Simulation summary

| Compound | System | Method | Remark | Result |
|---|---|---|---|---|
| NH2 adsorbate layer on the Al-terminated (110) surface of γ-TiAl | slab area 1.37 × 10⁻¹⁴ cm² per cell | r2SCAN+rVV10//rev-vdW-DF2 | not checked against measurements; at best metastable in rev-vdW-DF2; a forced packing, past saturation; the slab's lower magnetic state isn't used | mean reaction energy per adsorbate for forming the adlayer from NH3(g) and H2(g), at 17.5 nm⁻² -0.10 eV |
| CN adsorbate layer on Si-terminated PtSi(011), indexed with b < a < c | slab area 1.58 × 10⁻¹⁴ cm² per cell | optB88-vdW//rev-vdW-DF2 | not checked against measurements; the surface itself rearranges; at best metastable in rev-vdW-DF2; a forced packing, past saturation; may be far too high, as forms that rebuild the surface were set aside | ΔEf per adsorbate at θ = 11.4 nm⁻² (ref. CH4(g), NH3(g), H2(g)) 3.13 eV |
| adsorbate layer of CN on Al3Ta(110) with Al termination | slab area 1.4 × 10⁻¹⁴ cm² per cell | r2SCAN+rVV10//rev-vdW-DF2 | not checked against measurements; the surface itself rearranges; at best metastable in rev-vdW-DF2; lies above a mixture of thinner and denser layers in rev-vdW-DF2; may be far too high, as forms that rebuild the surface were set aside | ΔEf per adsorbate at θ = 8.6 nm⁻² (ref. CH4(g), NH3(g), H2(g)) 2.88 eV |
| Mo5Si3(110) slab with Si termination and an adsorbed layer of Si atoms | slab area 1.01 × 10⁻¹⁴ cm² per cell | RPBE//rev-vdW-DF2 | not checked against measurements; lies above a mixture of thinner and denser layers in rev-vdW-DF2 | mean reaction energy per adsorbate for forming the adlayer from SiH4(g) and H2(g), at 9.9 nm⁻² 0.01 eV |
| an adlayer of NH on Mo(111) | 1.2 nm² cell | RPBE//rev-vdW-DF2 | the surface itself rearranges; at best metastable in rev-vdW-DF2 | mean reaction energy per adsorbate for forming the adlayer from NH3(g) and H2(g), at 15.0 nm⁻² 0.08 eV |
| (CH3)3CN adlayer on the Mo/N-terminated β-Mo2N(001) surface | slab area 1.62 × 10⁻¹⁴ cm² per cell | optB88-vdW//rev-vdW-DF2 | not checked against measurements; a forced packing, past saturation | ΔEf per adsorbate at θ = 4.3 nm⁻² (ref. CH4(g), NH3(g), H2(g)) 2.15 eV |
| surface-bound C2H5 on the (111) facet of copper | slab area 0.9 × 10⁻¹⁴ cm² per cell | optB88-vdW//rev-vdW-DF2 | - | mean reaction energy per adsorbate for forming the adlayer from CH4(g) and H2(g), at 7.8 nm⁻² 1.81 eV; mean reaction energy per adsorbate for forming the adlayer from CH4(g) and H2(g), at 8.9 nm⁻² 2.09 eV; mean reaction energy per adsorbate for forming the adlayer from CH4(g) and H2(g), at 10.0 nm⁻² 2.31 eV |
| an adlayer of CH3C on Ir(211) | 1.09 nm² cell | optB88-vdW//rev-vdW-DF2 | a forced packing, past saturation | mean reaction energy per adsorbate for forming the adlayer from CH4(g) and H2(g), at 12.8 nm⁻² 2.16 eV |
| an adlayer of OH on Si-terminated C54-TiSi2(111) | 1.36 nm² cell | r2SCAN+rVV10//rev-vdW-DF2 | not checked against measurements; the surface itself rearranges; at best metastable in rev-vdW-DF2; may be far too high, as forms that rebuild the surface were set aside | mean reaction energy per adsorbate for forming the adlayer from H2O(g) and H2(g), at 15.4 nm⁻² -1.17 eV; mean reaction energy per adsorbate for forming the adlayer from H2O(g) and H2(g), at 17.6 nm⁻² -1.09 eV |
| adsorbate layer of CH2CHCH2 on NiSi2(111) with Si termination | slab area 1.15 × 10⁻¹⁴ cm² per cell | r2SCAN+rVV10//rev-vdW-DF2 | not checked against measurements; the surface itself rearranges; a forced packing, past saturation | mean reaction energy per adsorbate for forming the adlayer from CH4(g) and H2(g), at 8.7 nm⁻² 3.56 eV; mean reaction energy per adsorbate for forming the adlayer from CH4(g) and H2(g), at 9.5 nm⁻² 4.04 eV |
| F-covered Co(0001) surface (atomic F adlayer) | slab area 0.85 × 10⁻¹⁴ cm² per cell | r2SCAN+rVV10//rev-vdW-DF2 | not checked against measurements | mean energy of formation per adsorbate from F2(g) at 1.2 per nm² -3.48 eV; mean energy of formation per adsorbate from F2(g) at 4.7 per nm² -3.70 eV; mean energy of formation per adsorbate from F2(g) at 7.1 per nm² -3.65 eV; mean energy of formation per adsorbate from F2(g) at 9.4 per nm² -3.58 eV; mean energy of formation per adsorbate from F2(g) at 11.8 per nm² -3.52 eV; mean energy of formation per adsorbate from F2(g) at 14.1 per nm² -3.49 eV |
| CH3C adlayer on the Al/Sc-terminated Al3Sc(111) surface | slab area 1.16 × 10⁻¹⁴ cm² per cell | RPBE//rev-vdW-DF2 | not checked against measurements; the surface itself rearranges; at best metastable in rev-vdW-DF2 | mean reaction energy per adsorbate for forming the adlayer from CH4(g) and H2(g), at 10.3 nm⁻² 3.32 eV |
| surface-bound HCOO on the (0001) facet of ruthenium | slab area 1.02 × 10⁻¹⁴ cm² per cell | optB88-vdW//rev-vdW-DF2 | a forced packing, past saturation | ΔEf per adsorbate at θ = 11.8 nm⁻² (ref. H2O(g), CH4(g), H2(g)) 1.65 eV |
| MeC(NMe)2 adsorbed on the Ni/Si-terminated NiSi(111) surface | 1.54 nm² cell, Me-amd: N,N'-dimethylacetamidinate | r2SCAN+rVV10//rev-vdW-DF2 | not checked against measurements | ΔEf per adsorbate at θ = 0.6 nm⁻² (ref. CH4(g), NH3(g), H2(g)) 2.66 eV; ΔEf per adsorbate at θ = 1.3 nm⁻² (ref. CH4(g), NH3(g), H2(g)) 2.75 eV; ΔEf per adsorbate at θ = 1.9 nm⁻² (ref. CH4(g), NH3(g), H2(g)) 2.78 eV; ΔEf per adsorbate at θ = 2.6 nm⁻² (ref. CH4(g), NH3(g), H2(g)) 2.83 eV; ΔEf per adsorbate at θ = 3.2 nm⁻² (ref. CH4(g), NH3(g), H2(g)) 3.28 eV; ΔEf per adsorbate at θ = 3.9 nm⁻² (ref. CH4(g), NH3(g), H2(g)) 3.58 eV |
| an adlayer of atomic Hf on Hf/N-terminated HfN(100) | 1.03 nm² cell | RPBE//rev-vdW-DF2 | not checked against measurements; the program warned about an electronic state | mean energy of formation per adsorbate from Hf(s) at 1.0 per nm² 2.42 eV; mean energy of formation per adsorbate from Hf(s) at 9.7 per nm² 0.14 eV; mean energy of formation per adsorbate from Hf(s) at 12.7 per nm² 0.37 eV |
| CH3CH(CH2)CH3 adsorbed on Al-terminated θ-CuAl2(001) | slab area 1.46 × 10⁻¹⁴ cm² per cell | rev-vdW-DF2 | not checked against measurements | mean reaction energy per adsorbate for forming the adlayer from CH4(g) and H2(g), at 0.7 nm⁻² 1.96 eV; mean reaction energy per adsorbate for forming the adlayer from CH4(g) and H2(g), at 1.4 nm⁻² 1.93 eV; mean reaction energy per adsorbate for forming the adlayer from CH4(g) and H2(g), at 2.7 nm⁻² 1.88 eV |
| adlayer of atomic Sc on Sc/Si-terminated ScSi(010) (axes c < a < b) | slab area 1.16 × 10⁻¹⁴ cm² per cell | optB88-vdW//rev-vdW-DF2 | not checked against measurements | mean energy of formation per adsorbate from Sc(s) at 0.9 per nm² 1.35 eV; mean energy of formation per adsorbate from Sc(s) at 6.9 per nm² 0.23 eV |
| adsorbed layer of molybdenum atoms on the Si termination of hexagonal-phase MoSi2(10-11) | slab area 1.07 × 10⁻¹⁴ cm² per cell | RPBE//rev-vdW-DF2 | not checked against measurements; the surface itself rearranges; at best metastable in rev-vdW-DF2; lies above a mixture of thinner and denser layers in rev-vdW-DF2; may be far too high, as forms that rebuild the surface were set aside | mean energy of formation per adsorbate from Mo(s) at 11.2 per nm² 0.69 eV; mean energy of formation per adsorbate from Mo(s) at 13.1 per nm² 0.65 eV |
| Rh(211) bearing a layer of Rh adatoms | slab area 1.07 × 10⁻¹⁴ cm² per cell | optB88-vdW//rev-vdW-DF2 | not checked against measurements; at best metastable in rev-vdW-DF2; a forced packing, past saturation | mean energy of formation per adsorbate from Rh(s) at 17.8 per nm² 0.26 eV |
| Al(CH3) adlayer on the Al/Ir-terminated IrAl(110) surface | slab area 1.02 × 10⁻¹⁴ cm² per cell | optB88-vdW//rev-vdW-DF2 | not checked against measurements; at best metastable in rev-vdW-DF2; a forced packing, past saturation | integral formation energy per adsorbate at 11.7 nm⁻², Al(s)/CH4(g)/H2(g) references 0.15 eV |
| an adlayer of NH2 on Si-terminated HfSi(210) (axes b < c < a) | 1.07 nm² cell | rev-vdW-DF2 | not checked against measurements | mean reaction energy per adsorbate for forming the adlayer from NH3(g) and H2(g), at 0.9 nm⁻² -0.85 eV; mean reaction energy per adsorbate for forming the adlayer from NH3(g) and H2(g), at 3.7 nm⁻² -0.83 eV; mean reaction energy per adsorbate for forming the adlayer from NH3(g) and H2(g), at 5.6 nm⁻² -0.78 eV; mean reaction energy per adsorbate for forming the adlayer from NH3(g) and H2(g), at 7.5 nm⁻² -0.71 eV; mean reaction energy per adsorbate for forming the adlayer from NH3(g) and H2(g), at 11.2 nm⁻² -0.45 eV; mean reaction energy per adsorbate for forming the adlayer from NH3(g) and H2(g), at 15.0 nm⁻² -0.11 eV |
| an adlayer of CHC on Co/Si-terminated CoSi2(110) | 1.21 nm² cell | rev-vdW-DF2 | not checked against measurements; lies above a mixture of thinner and denser layers in rev-vdW-DF2 | mean reaction energy per adsorbate for forming the adlayer from CH4(g) and H2(g), at 7.4 nm⁻² 3.56 eV; mean reaction energy per adsorbate for forming the adlayer from CH4(g) and H2(g), at 8.2 nm⁻² 3.67 eV |
| atomic Nb adlayer on Si-terminated NbSi2(10-12) | slab area 1.53 × 10⁻¹⁴ cm² per cell | optB88-vdW//rev-vdW-DF2 | not checked against measurements; the surface itself rearranges; may be far too high, as forms that rebuild the surface were set aside | mean energy of formation per adsorbate from Nb(s) at 6.5 per nm² 0.16 eV; mean energy of formation per adsorbate from Nb(s) at 7.8 per nm² 0.17 eV |
| atomic F overlayer on the Al-Rh co-terminated (110) face of RhAl | slab area 1.01 × 10⁻¹⁴ cm² per cell | r2SCAN+rVV10//rev-vdW-DF2 | not checked against measurements; the surface itself rearranges; at best metastable in rev-vdW-DF2; may be far too high, as forms that rebuild the surface were set aside | mean energy of formation per adsorbate from F2(g) at 13.8 per nm² -3.73 eV; mean energy of formation per adsorbate from F2(g) at 15.8 per nm² -3.65 eV |
| adsorbate layer of CN on TaSi2(10-12) with Si termination | slab area 1.53 × 10⁻¹⁴ cm² per cell | optB88-vdW//rev-vdW-DF2 | not checked against measurements | ΔEf per adsorbate at θ = 0.7 nm⁻² (ref. CH4(g), NH3(g), H2(g)) 1.86 eV; ΔEf per adsorbate at θ = 2.6 nm⁻² (ref. CH4(g), NH3(g), H2(g)) 1.81 eV; ΔEf per adsorbate at θ = 3.9 nm⁻² (ref. CH4(g), NH3(g), H2(g)) 1.88 eV; ΔEf per adsorbate at θ = 6.5 nm⁻² (ref. CH4(g), NH3(g), H2(g)) 2.13 eV |
| CH(ads) layer on ZrSi2(021) (Si-term., c < a < b) | slab area 0.92 × 10⁻¹⁴ cm² per cell | rev-vdW-DF2 | not checked against measurements | mean reaction energy per adsorbate for forming the adlayer from CH4(g) and H2(g), at 1.1 nm⁻² 0.69 eV; mean reaction energy per adsorbate for forming the adlayer from CH4(g) and H2(g), at 4.4 nm⁻² 0.87 eV; mean reaction energy per adsorbate for forming the adlayer from CH4(g) and H2(g), at 6.6 nm⁻² 1.15 eV |
| adsorption layer of CHC on the (210) facet of TiSi (silicon termination, cell edges b < c < a) | slab area 0.97 × 10⁻¹⁴ cm² per cell | RPBE//rev-vdW-DF2 | not checked against measurements; the surface itself rearranges; at best metastable in rev-vdW-DF2; lies above a mixture of thinner and denser layers in rev-vdW-DF2 | mean reaction energy per adsorbate for forming the adlayer from CH4(g) and H2(g), at 8.2 nm⁻² 4.13 eV |
| surface-bound NH on the (111) facet of platinum | slab area 1.29 × 10⁻¹⁴ cm² per cell | optB88-vdW//rev-vdW-DF2 | the surface itself rearranges | mean reaction energy per adsorbate for forming the adlayer from NH3(g) and H2(g), at 9.3 nm⁻² 1.08 eV; mean reaction energy per adsorbate for forming the adlayer from NH3(g) and H2(g), at 11.7 nm⁻² 1.30 eV |
| N-covered Ni(111) surface (atomic N adlayer) | slab area 0.85 × 10⁻¹⁴ cm² per cell | r2SCAN+rVV10//rev-vdW-DF2 | not checked against measurements; the surface itself rearranges; at best metastable in rev-vdW-DF2 | mean energy of formation per adsorbate from N2(g) at 14.2 per nm² 0.32 eV |
| an adlayer of NH on Al/Co-terminated CoAl(110) | 0.91 nm² cell | rev-vdW-DF2 | not checked against measurements | mean reaction energy per adsorbate for forming the adlayer from NH3(g) and H2(g), at 1.1 nm⁻² -0.51 eV; mean reaction energy per adsorbate for forming the adlayer from NH3(g) and H2(g), at 4.4 nm⁻² -0.56 eV; mean reaction energy per adsorbate for forming the adlayer from NH3(g) and H2(g), at 6.6 nm⁻² -0.51 eV; mean reaction energy per adsorbate for forming the adlayer from NH3(g) and H2(g), at 8.8 nm⁻² -0.41 eV; mean reaction energy per adsorbate for forming the adlayer from NH3(g) and H2(g), at 14.3 nm⁻² 0.18 eV |
| an adlayer of NH on Ni-terminated δ-Ni2Si(100) (axes b < a < c) | 1.05 nm² cell | RPBE//rev-vdW-DF2 | not checked against measurements; the surface itself rearranges | mean reaction energy per adsorbate for forming the adlayer from NH3(g) and H2(g), at 11.5 nm⁻² 0.91 eV; mean reaction energy per adsorbate for forming the adlayer from NH3(g) and H2(g), at 13.4 nm⁻² 1.08 eV |
| atomic Br adlayer on Al-terminated Al3Ti(110) | slab area 1.4 × 10⁻¹⁴ cm² per cell | rev-vdW-DF2 | not checked against measurements; lies above a mixture of thinner and denser layers in rev-vdW-DF2 | mean energy of formation per adsorbate from Br2(g) at 5.7 per nm² -1.89 eV |